Computed values

According to r²SCAN molecular dynamics, a PKA on the Sb sublattice of antimony(III) telluride (tetradymite structure, PKA bonded to 6 Te, 140-atom supercell at 0 K, r2SCAN+rVV10 lattice, recoil along [-1 0.39 0.61 0.14], 19° from the nearest bond direction, impact parameter 1.0 Å with the Te atom 2.8 Å ahead) has a greatest kinetic energy of any other atom (after a recoil of 18.8 eV) of 12.0 eV, a greatest kinetic energy of any other atom (after a recoil of 20.6 eV) of 13.2 eV, a greatest kinetic energy of any other atom (after a recoil of 24.8 eV) of 15.6 eV, a greatest kinetic energy of any other atom (after a recoil of 27.1 eV) of 17.0 eV and a greatest kinetic energy of any other atom (after a recoil of 29.7 eV) of 18.4 eV. At the r²SCAN molecular dynamics level, a PKA on the Si sublattice of disilicon dinitride oxide (sinoite structure with axes ordered c < b < a, struck atom with 3 N and 1 O neighbours, 200-atom supercell at 0 K, kicked along [0.4 -1 0.14], 32° from pointing at a bonded neighbour, on a path that misses the Si atom 3.0 Å ahead by 0.5 Å) shows a greatest kinetic energy of any other atom (after a recoil of 42.8 eV) of 9.1 eV, a greatest kinetic energy of any other atom (after a recoil of 51.4 eV) of 10.3 eV, a greatest kinetic energy of any other atom (after a recoil of 56.3 eV) of 10.9 eV and a greatest kinetic energy of any other atom (after a recoil of 61.6 eV) of 11.7 eV. According to r²SCAN molecular dynamics, a PKA on the N sublattice of boron nitride (h-BN structure, bonded to 3 B, 192-atom cell, 0 K, r2SCAN+rVV10 lattice parameters, PKA direction [-0.1 -0.52 0.62 1] in four-index notation, 77° off-bond, 1.2 Å impact parameter on the B atom 3.0 Å ahead) has a greatest kinetic energy of any other atom (after a recoil of 11.9 eV) of 1.2 eV, a greatest kinetic energy of any other atom (after a recoil of 14.3 eV) of 1.4 eV, a greatest kinetic energy of any other atom (after a recoil of 17.2 eV) of 1.5 eV, a greatest kinetic energy of any other atom (after a recoil of 20.6 eV) of 1.8 eV, a greatest kinetic energy of any other atom (after a recoil of 22.6 eV) of 1.7 eV and a greatest kinetic energy of any other atom (after a recoil of 24.8 eV) of 1.7 eV.